First-principles data

compound & case & functional & remark & mean length of the stretching bonds [Å] \\
\hline
α-cristobalite SiO$_2$(101) with a single-silanol density of 4.9 nm⁻² & band of the O-H stretch of OH bonded to Si (one mode per cell) at the reacting site after the step O-H* + SiMe3(NMe2) → O-SiMe3* + HNMe2, cell covering 1.6 square nanometres & DFT (PBEsol) & the product may have lower forms & 0.972 \\